formula; symmetry; method; result
Ga3Au7; #186; r2SCAN meta-GGA; "main component Vzz of the EFG tensor at Ga 1.10 ×10²¹ V/m²; quadrupole asymmetry parameter for gallium 0.07; magnitude of CQ(Ga) 4.56 MHz; highest nuclear quadrupole resonance frequency of gallium 2.28 MHz"
Al2Zn4Ba3; #12; r2SCAN meta-GGA; "main component Vzz of the EFG tensor at Al 1.06 ×10²¹ V/m²; quadrupole asymmetry parameter for aluminum 0.71; magnitude of CQ(Al) 3.76 MHz; highest nuclear quadrupole resonance frequency of aluminum 1.04 MHz"